Computed values

We ran mTASK on orthorhombic Sn3Si7 (Imm2) and found that its near-Fermi-level density of states (DOS, window half-width ≈ 0.4 eV) is 0.050 states/eV per atom.
We ran r²SCAN+rVV10 on a mercury-on-gold substitution (Hg_Au) in monoclinic Hf4Pt3Au (Pm) (substitution level 1/4) and found that its near-Fermi-level density of states (DOS, window half-width ≈ 0.4 eV) is 0.571 states/eV per atom.
When neutral antisite nitrogen on the scandium sublattice (N_Sc) (next to 3 C) in trigonal Sc4Ga2CN (P-3m1) (supercell of 32 atoms) is calculated with r2SCAN, the near-Fermi-level density of states (DOS, window half-width ≈ 0.4 eV) is 0.467 states/eV per atom.
We ran r²SCAN+SOC on monoclinic HfTa3V4C8 (Pm) and found that its near-Fermi-level density of states (DOS, window half-width ≈ 0.4 eV) is 0.413 states/eV per atom.
We ran MS1 on Rh4Co5 (I4/mmm) and found that its near-Fermi-level density of states (DOS, window half-width ≈ 0.4 eV) is 1.017 states/eV per atom, its near-E_F spin polarization is -17.18 % and its largest local spin magnetic moment μ_spin is 1.985 Bohr magnetons.
When neutral antisite indium on the tin sublattice (In_Sn) in orthorhombic Y2In5Sn (Pbam) (supercell of 32 atoms) is calculated with WC, the near-Fermi-level density of states (DOS, window half-width ≈ 0.4 eV) is 0.419 states/eV per atom.
When Pt substituting for Ni in TiNiAl5 (P4/mmm) (1 in 4) is calculated with HISS, the near-Fermi-level density of states (DOS, window half-width ≈ 0.4 eV) is 0.325 states/eV per atom.
We ran BEEF-vdW on neutral antisite magnesium on the palladium sublattice (Mg_Pd) in tetragonal MgLaPdSi2 (I-4m2) (supercell of 25 atoms) and found that its near-Fermi-level density of states (DOS, window half-width ≈ 0.4 eV) is 0.309 states/eV per atom.
When trigonal WH (P-3m1) is calculated with PBEsol, the near-Fermi-level density of states (DOS, window half-width ≈ 0.4 eV) is 0.367 states/eV per atom.
We ran PBEsol on alpha-MoB2 (P6/mmm) and found that its near-Fermi-level density of states (DOS, window half-width ≈ 0.4 eV) is 0.479 states/eV per atom.
When hexagonal Nb4AgSnC2 (P-6m2) is calculated with v2-sregTM, the near-Fermi-level density of states (DOS, window half-width ≈ 0.4 eV) is 0.542 states/eV per atom.
We ran SCAN+rVV10 on In substituting for Pd in MgPt5Pd2 (C2/m) (1 in 8) and found that its near-Fermi-level density of states (DOS, window half-width ≈ 0.4 eV) is 0.770 states/eV per atom.